Simulation summary

cubic Zr6Pt7Ga16 in Fm-3m, 3d core orbital of zirconium, reference: zirconium, in space group 194; r²SCAN; binding energy below the Fermi energy: 179.49 eV; core-electron binding energy shift (ΔCEBE): 0.69 eV; initial-state contribution to the binding energy shift: 0.75 eV; core-level shift due to final-state effects: -0.06 eV
AgAu3S2 in R-3m, electrons; HSE06 + SOC; maximum PF/τ at 300 K with a Seebeck coefficient of at least 100 μV/K in magnitude: 2.8 ×10¹⁰ W/(m K² s); maximum PF/τ at 600 K with a Seebeck coefficient of at least 100 μV/K in magnitude: 42 ×10¹⁰ W/(m K² s)